* titanium tin selenide (TiSnSe) (P4/nmm), Sn-119 Mossbauer data: DFT (r2SCAN) isomeric shift of Sn referred to CaSnO<sub>3</sub> or SnO<sub>2</sub> 1.90 mm/s, ΔE<sub>Q</sub>(Sn) 1.06 mm/s, electric field gradient V<sub>zz</sub> at Sn -12.8 ×10²¹ V/m², (V<sub>xx</sub> − V<sub>yy</sub>)/V<sub>zz</sub> at the Sn site 0.00
* Tl2SnCl6 (Fm-3m), 119Sn Mössbauer spectrum: r2SCAN+rVV10 isomeric shift of Sn referred to CaSnO<sub>3</sub> or SnO<sub>2</sub> 0.66 mm/s, ΔE<sub>Q</sub>(Sn) 0.00 mm/s
* BaMg2Zn2Sn2 (R-3m), 119Sn Mössbauer spectrum: DFT (r2SCAN) isomeric shift of Sn referred to CaSnO<sub>3</sub> or SnO<sub>2</sub> 2.02 mm/s, ΔE<sub>Q</sub>(Sn) 0.52 mm/s, electric field gradient V<sub>zz</sub> at Sn -6.32 ×10²¹ V/m², (V<sub>xx</sub> − V<sub>yy</sub>)/V<sub>zz</sub> at the Sn site 0.00
* In-Ga-Sn compound In<sub>8</sub>Ga<sub>6</sub>Sn (R-3), Sn-119 Mossbauer data: DFT (r2SCAN) isomeric shift of Sn referred to CaSnO<sub>3</sub> or SnO<sub>2</sub> 2.52 mm/s, ΔE<sub>Q</sub>(Sn) -0.03 mm/s